Crystal  Method  Remark  Thermal conductivity (Allen-Feldman, 300 K) [W m-1 K-1]  300 K thermal diffusivity [mm²/s]
amorphous Zr81Sr19 oxide  r2SCAN+rVV10  a learned potential made the glass; this method failed its lab check; its conductivities tend to be low  0.897  0.380